## α-cristobalite SiO2(101) with a single-silanol density of 4.9 nm⁻², band of the Si-O stretch of OH bonded to Hf and Si (one mode per cell) at the reacting site before the step O-HfCl3* + H → O-HfCl2* + HCl (earlier: HfCl4 binds at O-H and loses Cl as HCl), A_cell = 1.6 nm²
rev-vdW-DF2 results
remark: not checked against measurements; less sure, as it couples to atoms that were held
surface-normal component of the infrared intensity per cell: 37 km/mol